DFT results

When Pd5PbP (P4/mmm) is calculated with MS2, the calculated band gap is 0.00 eV.
We ran PBEsol on delafossite copper indium oxide ([0001], [11-20] shear strain component = +3.38%) and found that its calculated band gap is 0.37 eV.
We ran PBEsol+DMFT on Ni7 Pt1 (Cmmm, No. 65) (+2.4% (001) biaxial strain) and found that its calculated band gap is 0.00 eV.
We ran HSE06 on As1 In5 N4 (R3m, No. 160) and found that its calculated band gap is 0.00 eV.
When C4H5IN2O (P-1, No. 2) (-1.5% (010) biaxial strain) is calculated with r2SCAN+D3(BJ)-ATM, the calculated band gap is 3.67 eV.
In experiments on BeSe (F-43m) at ambient pressure, the band gap is 4.2 eV. We ran HISS on NiAs-type beryllium selenide (at a pressure of 2 GPa) and found that its calculated band gap is 1.31 eV.
When Au3 In1 (Pmmn, No. 59) ([010], [100] shear strain component = +1.5%) is calculated with PBEsol, the calculated band gap is 0.00 eV.
We ran HSE06+D3(BJ) on TiSeS (P-4m2) and found that its calculated band gap is 1.28 eV.